Calculated properties

BaPtO3 in Cmcm
functional: PBEsol
calculated smallest direct gap: 0.647 eV